## weberite-type Na$_2$NiCrF$_7$
r²SCAN+U results
electron effective mass m*: 7.40 m0

## monoclinic C$_2$H$_9$N$_4$O$_4$P (space group No. 9)
r²SCAN+rVV10 results
mean Bader basin volume V$_{Bader}$ of C: 4.1 Å³
mean Bader basin volume V$_{Bader}$ of H: 3.2 Å³
mean Bader basin volume V$_{Bader}$ of P: 3.8 Å³
mean Bader basin volume V$_{Bader}$ of O: 17.6 Å³
mean Bader basin volume V$_{Bader}$ of N: 15.4 Å³

## monoclinic TlRh(SO$_4$)$_2$ (space group No. 12)
DFT (r2SCAN) results
shortest S–O distance: 1.45 angstrom
shortest Rh–O distance: 2.02 angstrom
shortest Tl–O distance: 2.97 angstrom

## PuSb4O12 (space group Im-3)
r²SCAN+U results
mean Bader basin volume V$_{Bader}$ of Pu: 14.3 Å³
mean Bader basin volume V$_{Bader}$ of Sb: 9.0 Å³
mean Bader basin volume V$_{Bader}$ of O: 14.1 Å³

## Zn3MnSe4 (space group I-42m)
DFT (r2SCAN) results
band-gap shift per unit pressure: 54.8 meV/GPa
calculated band-gap deformation potential dE_g/d ln V: -3.39 eV
calculated logarithmic volume derivative of the minimum direct bandgap: -3.39 eV
slope of ln(magnetic moment) vs. ln(volume): 0.06
bulk modulus (K): 61.8 GPa

## K₂UBr₂Cl₄ (space group C2/m, No. 12)
hybrid DFT (HSE06) results
calculated energy band gap: 3.16 eV

## orthorhombic KEu$_2$CuS$_6$ (space group No. 70)
DFT (r2SCAN) results
slope of ln(magnetic moment) vs. ln(volume): 0.09
bulk modulus (K): 25.0 GPa

## monoclinic C$_4$H$_7$N$_9$ (space group No. 14)
r²SCAN+rVV10 shifted to the HSE06 gap results
photon energy at which the direct absorption coefficient reaches 1 μm⁻¹: 4.65 eV
calculated onset energy in excess of the band gap E$_g$: 0.00 eV
photon energy at which the direct absorption coefficient reaches 10 μm⁻¹: 4.69 eV
α at 589 nm (direct transitions only): 0.00 per μm
ideal solar cell efficiency η (thickness L = 0.5 μm, direct absorption): 0.0 %